Simulation summary

crystal; system; theory; remark; excess specific resistance relative to the clean boundary [fΩ m²]; RA product [fΩ m²]; mean reflection coefficient for electrons arriving from the (-2 -13 5) grain [%]; mean reflection coefficient for electrons arriving from the (-3 -3 2) grain [%]; areal Landauer conductance [×10¹⁵ S/m²]
O at an interstitial position in the asymmetric Σ33 interface between (-2 -13 5)- and (-3 -3 2)-faced bcc Mo grains, 33.6° misorientation; site ranked 86 of 90 from the most stable by a learned potential, 0.72 solute atoms per nm²; LAK + Landauer transport; the same calculation in r2SCAN missed its lab check on pure metals' clean boundaries; 0.13; 1.02; 54.6; 54.1; 0.5351